Task: estimate the PBEsol result for MgMnSe2 (space group P4/nmm) (4 + 4 superlattice) (remark: not the ground state).
Answer: heat of formation -0.7 eV atom⁻¹

Task: estimate the SG4 result for In$_2$SeS (space group P4/mmm) (periodic 1/1 multilayer).
Answer: heat of formation -0.4 eV atom⁻¹

Q: What does revTPSS give for YSeS (space group Pmmm) (periodic 1/1 multilayer)?
A: The heat of formation is -1.7 eV atom⁻¹.

Task: estimate the TM result for VCr$_2$ (space group I4/mmm) (remark: doubtful: it includes the strain energy of another functional's geometry).
Answer: heat of formation -0.1 eV atom⁻¹

Q: What does r2SCAN give for YSiGe (space group P6/mmm) (periodic 3/3 multilayer)?
A: The heat of formation is -0.5 eV atom⁻¹.

Q: What does r2SCAN give for CuIrAl$_{10}$ (space group Pmmm) (periodic 2/2 multilayer)?
A: The heat of formation is -0.2 eV atom⁻¹.

Task: estimate the MS2 result for ZnCd5SeSTe4 (space group P3m1) (1 + 1 superlattice) (remark: doubtful: it includes the strain energy of another functional's geometry).
Answer: heat of formation -0.4 eV atom⁻¹

Q: What does SG4 give for Hg$_2$SnGeAs$_4$ (space group I$\bar{4}$)?
A: The heat of formation is 0.0 eV atom⁻¹.

Task: estimate the AM05 result for CaBiSbO$_4$ (space group C2/m) (periodic 2/2 multilayer) (remark: doubtful: it includes the strain energy of another functional's geometry).
Answer: heat of formation -1.8 eV atom⁻¹

Task: estimate the optB86b-vdW result for Cd$_2$HfAlPd$_4$ (space group P4/mmm) (periodic 1/1 multilayer) (remark: doubtful: it includes the strain energy of another functional's geometry).
Answer: heat of formation -0.6 eV atom⁻¹

Task: estimate the HSE06 result for AgInS$_2$ (space group R$\bar{3}$m).
Answer: heat of formation -0.5 eV atom⁻¹

Q: What does PET-OMat-S (machine-learned potential) give for CrAu5 (space group Cmmm)?
A: The heat of formation is 0.0 eV atom⁻¹.

Q: What does r²SCAN+D3(BJ) give for UAs$_2$O$_6$ (space group C2/m)?
A: The heat of formation is -2.1 eV atom⁻¹.

Q: What does r²SCAN+SOC give for Ti$_2$Al$_3$Pt$_3$ (space group R$\bar{3}$m) (periodic 1/1 multilayer)?
A: The heat of formation is -0.8 eV atom⁻¹.

Measurements on ZnGeAs2 (I-42d) find a formation enthalpy of -73.2 kJ/mol.
Task: estimate the r2SCAN result for chalcopyrite ZnGeAs$_2$.
Answer: heat of formation -0.2 eV atom⁻¹

Task: estimate the HSE06 result for a 2D sheet of CoSe (remark: doubtful: it includes the strain energy of another functional's geometry).
Answer: heat of formation 0.2 eV atom⁻¹